{"formula": "orthorhombic perovskite sodium metatantalate", "sg": "Pnma", "xc": "HSE06 (on a learned potential's structures, which DFT didn't relax again where its forces were small, with any size correction from that potential's own relaxations, and in HSE06's lattice)", "remark": "here with no correction for the supercell's size", "HSE06 hybrid-functional diffusion barrier of oxygen vacancies along the easiest route [eV]": 0.50}
{"formula": "tetragonal Fe2O6W", "sg": "P42/mnm", "case": "ion: O, by: vacancy, directions: 1", "xc": "HSE06 (on a learned potential's structures, which DFT didn't relax again where its forces were small, with any size correction from that potential's own relaxations, and in HSE06's lattice)", "HSE06 hybrid-functional diffusion barrier of oxygen vacancies along the easiest route [eV]": 1.23}
{"formula": "hexagonal CsDyO2", "sg": "P63/mmc", "xc": "a search for hops corrected in HSE06 (with a learned potential, which alone relaxed some or all structures)", "HSE06 hybrid-functional diffusion barrier of oxygen vacancies along the easiest route [eV]": 0.88}
{"formula": "rhombohedral La4O12Ti3", "sg": "R-3", "xc": "a search for hops corrected in HSE06 (with a learned potential, which alone relaxed some or all structures)", "remark": "here with no correction for the supercell's size", "HSE06 hybrid-functional diffusion barrier of oxygen vacancies along the easiest route [eV]": 0.56}
{"formula": "double perovskite CoO6Sr2Te", "xc": "a search for hops corrected in HSE06 (with a learned potential, which alone relaxed some or all structures)", "remark": "here with no correction for the supercell's size", "HSE06 hybrid-functional diffusion barrier of oxygen vacancies along the easiest route [eV]": 1.57}
{"formula": "Ruddlesden–Popper Ba3O7Sn2", "xc": "HSE06 (on a learned potential's structures, which DFT didn't relax again where its forces were small, with any size correction from that potential's own relaxations, and in HSE06's lattice)", "remark": "here with no correction for the supercell's size", "HSE06 hybrid-functional diffusion barrier of oxygen vacancies along the easiest route [eV]": 0.75}
{"formula": "tetragonal strontium copper tellurate (Sr2CuTeO6)", "sg": "I4/m", "xc": "HSE06 (on a learned potential's structures, which DFT didn't relax again where its forces were small, with any size correction from that potential's own relaxations, and in HSE06's lattice)", "HSE06 hybrid-functional diffusion barrier of oxygen vacancies along the easiest route [eV]": 1.55}
{"formula": "double perovskite MnNiO6Sc2", "xc": "a search for hops corrected in HSE06 (with a learned potential, which alone relaxed some or all structures)", "remark": "here with no correction for the supercell's size", "HSE06 hybrid-functional diffusion barrier of oxygen vacancies along the easiest route [eV]": 0.85}
{"formula": "monoclinic Li5NbO5", "sg": "C2/m", "case": "ion: O, by: vacancy, directions: 1", "xc": "a search for hops corrected in HSE06 (with a learned potential, which alone relaxed some or all structures)", "remark": "here with no correction for the supercell's size", "HSE06 hybrid-functional diffusion barrier of oxygen vacancies along the easiest route [eV]": 0.83}